Simulation summary

crystal & case & theory & remark & result \\
\hline
hydroxylated α-Al$_2$O$_3$(0001) (15.3 bridging OH/nm²) & O atom (in C4H10AlO; bonded to C and Al; accepting an H bond from O) of the adsorbed product of the step O-AlEt2* + H2O2 → O-AlEt(OEt)* + H2O (earlier: AlEt3 monomer binds at O-H and loses Et as C2H6), coverage 0.73 per nm² & r2SCAN+rVV10 & the product may have lower forms & bond length O-C 1.41 Å; bond length O-Al 1.76 Å; hydrogen-bond length from H to its acceptor (accepted from O) 1.60 Å; height above the adsorbate-free surface's top heavy atom 2.2 Å \\
bare, unpassivated (001) surface of the monoclinic polymorph of HfO$_2$ & O atom (bonded to C, and to 2 Hf of the surface) of intact adsorbed hexafluoroacetylacetone (enol), coverage 0.95 per nm² & r2SCAN+rVV10 & the surface is metastable, as it has a lower form; at best metastable, as a reacted form is lower; a bond of the surface opens & bond length O-C 1.33 Å; shortest bond length O-Hf (to the surface) 2.16 Å; longest bond length O-Hf (to the surface) 2.23 Å; height above the adsorbate-free surface's top heavy atom 0.4 Å \\